Cs2CuMnCl6 in I4/mmm by r2SCAN+rVV10 → largest spin moment on one atom 4.221 μB
PrAsO4 in I41/a, (001) surface, 5.7 Å film by PBEsol+SOC → surface energy 0.7 J/m2
Fe13Ge3 in Pm-3m, Pd substituting for Fe (site 4 of 4), 3.85% Pd by r²SCAN → density of states within about 0.4 eV of the Fermi level 0.619 states/eV per atom, spin polarisation near the Fermi level -42.39 %, net spin moment of the cell 64.05 μB, largest spin moment on one atom 2.945 μB
trigonal IMnO₆Rb in #149, neutral hydrogen at an interstitial site (Hᵢ), 27-atom simulation cell by B3LYP → calculated gap between filled and empty levels 1.965 eV, net spin moment of the cell 8 μB, largest spin moment on one atom 2.764 μB
In6GaBi2 in C2/m, (110) surface, 9.3 Å film by r²SCAN → density of states within about 0.2 eV of the Fermi level 0.409 states/eV per atom
orthorhombic Ce₂Cu₂O₂STe in #74 by SevenNet-0 (machine-learned potential) → highest zone-centre vibration of the computed cell 399.6 cm⁻¹, energy of mixing from CeCuOTe and CeCuOS in the P4/nmm structure 18.78 meV/atom
tetragonal ordered Ba₀.₅Sr₀.₅O in #123 by SG4 → volume 19 Å³/atom
orthorhombic Hg₃STe₂(100) slab in #44, 11.2 Å thick film by LDA → calculated band gap 0.5 eV
tetragonal HfZn₃Zr₁₂ in #123, neutral carbon at an interstitial site (Cᵢ), 32-atom simulation cell by r²SCAN → density of states within about 0.4 eV of the Fermi level 0.928 states/eV per atom
cubic ordered LuSe₀.₂₅S₀.₇₅ in #221 by r²SCAN → energy of formation -2.0 eV/atom
monoclinic Ca₅O₆Sr in #12 by SevenNet-l3i5+D3(BJ) (machine-learned potential) → shear modulus (Hill average) 68.42 GPa, Young's modulus (Hill average) 168.6 GPa, Poisson's ratio (Hill average) 0.232, longitudinal speed of sound in a polycrystal 7.270 km/s, transverse speed of sound in a polycrystal 4.296 km/s, elastic Debye temperature 583.3 K
In4GaTe3Se2 in R-3m by PET-OMat-S (machine-learned potential) → volume 28 Å³/atom
rhombohedral AsIRa₂ in #166 by PBEsol (remark: without LO-TO splitting) → top optical phonon 127 cm-1
orthorhombic AsLiSr in #62 by GW (G0W0 from r2SCAN) → calculated band gap 1.9 eV
orthorhombic Ni₈Si₂Zn(010) slab in #71, 9.3 Å thick film by PBEsol → work function 5.0 eV
CsYbI3 in Pnma, (001) surface, 8.3 Å film by PBEsol → surface energy 0.2 J/m2